DFT results

Compound & Space group & System & Functional & Result \\
\hline
beryllium & P6$_{3}$/mmc, hexagonal & uniaxially strained by -1.2% along [0001] & GGA-PBEsol & ρ$_{0λ}$ along c 23.65 10⁻¹⁶ Ω m²; elastic strain energy 1.482 meV atom⁻¹; uniaxial tensile stress (negative in compression) -4.767 GPa \\
TaGa3 & I4/mmm & - & r²SCAN & ρ$_{0λ}$ along c 37.29 10⁻¹⁶ Ω m² \\
HfZrTiN3 & I4mm & - & r²SCAN & ρ$_{0λ}$ along c 18.96 10⁻¹⁶ Ω m² \\
antiperovskite Ni$_{3}$CdN & - & ε$_{biax}$ = +3% in the (001) plane & GGA-PBEsol & ρ$_{0λ}$ along c 11.90 10⁻¹⁶ Ω m²; elastic strain energy 19.79 meV atom⁻¹; mean in-plane stress (negative in compression) 8.972 GPa \\
LaCo$_{2}$B$_{2}$ & I4/mmm, tetragonal & uniaxially strained by +1% along [001] & GGA-PBEsol & ρ$_{0λ}$ along c 11.02 10⁻¹⁶ Ω m²; elastic strain energy 0.633 meV atom⁻¹; uniaxial tensile stress (negative in compression) 1.601 GPa \\
Hf$_{2}$Al & I4/mcm, tetragonal & cell parameters taken from Hf$_{2}$Ni & GGA-PBEsol & ρ$_{0λ}$ along c 8.381 10⁻¹⁶ Ω m² \\
WC-type molybdenum monocarbide & - & - & GGA-PBE & ρ$_{0λ}$ along c 18.19 10⁻¹⁶ Ω m² \\
SrIr$_{2}$ & Fd$\bar{3}$m, cubic & ε$_{biax}$ = -3% in the (001) plane & GGA-PBEsol & ρ$_{0λ}$ along c 22.05 10⁻¹⁶ Ω m²; elastic strain energy 22.19 meV atom⁻¹; mean in-plane stress (negative in compression) -6.776 GPa \\
Ag$_{2}$BC$_{2}$ & I4/mmm, tetragonal & - & r²SCAN & ρ$_{0λ}$ along c 298.9 10⁻¹⁶ Ω m² \\
HfVWC$_{2}$ & R3m, rhombohedral & - & GGA-PBEsol & ρ$_{0λ}$ along c 15.47 10⁻¹⁶ Ω m² \\
LiMg & P4/mmm, tetragonal & 1:1 superlattice & r²SCAN & ρ$_{0λ}$ along c 9.624 10⁻¹⁶ Ω m² \\
W$_{3}$Nb$_{2}$ & R$\bar{3}$m, rhombohedral & cell parameters taken from W$_{3}$Mo$_{2}$ & GGA-PBEsol & ρ$_{0λ}$ along c 7.467 10⁻¹⁶ Ω m² \\
CaCu$_{5}$ & P6/mmm, hexagonal & - & r²SCAN & ρ$_{0λ}$ along c 6.527 10⁻¹⁶ Ω m² \\
α-titanium & P6$_{3}$/mmc, hexagonal & -3.6% biaxial (0001) strain at constant perpendicular cell length & r²SCAN & ρ$_{0λ}$ along c 9.781 10⁻¹⁶ Ω m²; elastic strain energy 41.35 meV atom⁻¹; mean in-plane stress (negative in compression) -11.43 GPa \\
BaAl$_{4}$ & I4/mmm, tetragonal & - & GGA-PBEsol & ρ$_{0λ}$ along c 52.14 10⁻¹⁶ Ω m² \\
AlTaC$_{2}$ & R$\bar{3}$m, rhombohedral & - & r²SCAN & ρ$_{0λ}$ along c 20.48 10⁻¹⁶ Ω m² \\
HfTaVC$_{2}$ & R3m, rhombohedral & - & GGA-PBEsol & ρ$_{0λ}$ along c 22.09 10⁻¹⁶ Ω m² \\
NbSiAs & P4/nmm, tetragonal & ε$_{biax}$ = +1% in the (001) plane & r²SCAN & ρ$_{0λ}$ along c 59.51 10⁻¹⁶ Ω m²; elastic strain energy 3.453 meV atom⁻¹; mean in-plane stress (negative in compression) 3.356 GPa \\
TiCu & P3m1, trigonal & - & GGA-PBEsol & ρ$_{0λ}$ along c 20.60 10⁻¹⁶ Ω m² \\
AgGa & P-6m2 & - & r²SCAN & ρ$_{0λ}$ along c 10.58 10⁻¹⁶ Ω m² \\
RhPtCuAl3 & P4mm & - & GGA-PBEsol & ρ$_{0λ}$ along c 16.70 10⁻¹⁶ Ω m² \\
TiMoN & I$\bar{4}$m2, tetragonal & - & r²SCAN & ρ$_{0λ}$ along c 17.32 10⁻¹⁶ Ω m² \\
ZrN & P63/mmc & - & GGA-PBEsol & ρ$_{0λ}$ along c 5.980 10⁻¹⁶ Ω m² \\
rutile-type ruthenium(IV) oxide & - & uniaxially strained by +1% along [001] & r²SCAN & ρ$_{0λ}$ along c 16.41 10⁻¹⁶ Ω m²; elastic strain energy 1.386 meV atom⁻¹; uniaxial tensile stress (negative in compression) 4.398 GPa \\